| compound | space group | case | functional | result |
|---|---|---|---|---|
| TaW3N4 | P-6m2 | (11-20) surface, 4.3 Å film | DFT (r2SCAN) | surface energy 2.38 J m⁻² |
| Zr2Se3Te | Cc | - | HISS+SOC | theoretical lowest direct band-gap energy E_dir 0.577 eV |